Calculated properties

At the RPBE level, RuAl (CsCl prototype), Σ3 (111)[1-10] symmetric tilt grain boundary, Co on Ru site (one solute atom per 0.62 nm²) (remark: not checked against measurements) shows a segregation energy from a substitutional site in bulk RuAl (negative if bound) (most stable site) of -0.09 eV.